1. Al2AsSb (P-4m2), (001) in-plane biaxial strain of +1.2%: r2SCAN out-of-plane strain normal to (001) -1.144 %
2. BaGaAlSe4 (P4/nbm), (001) in-plane biaxial strain of -1.5%: HSE06 out-of-plane strain normal to (001) 0.550 %
3. Mg4GeSe5 (I4/m), (001) in-plane biaxial strain of +1.5%: r2SCAN out-of-plane strain normal to (001) -0.711 %
4. K2AgSbO4 (I-4), (001) in-plane biaxial strain of -1%: r2SCAN out-of-plane strain normal to (001) 1.588 %